Simulation summary

In₃GaP₄ [P4̄3m, #215], gap: name G₀W₀ from r²SCAN gap 1.662 direct_gap 1.662, wavelength: 589 | DFT-r2SCAN | absorption coefficient at 589 nm 3.87 per μm | calculated Kane energy of the transition across the least direct gap 12.88 eV
In₂GaP₃ [Imm2, #44], gap: 1.545, wavelength: 589 | DFT-r2SCAN | absorption coefficient at 589 nm 3.74 per μm | calculated Kane energy of the transition across the least direct gap 4.24 eV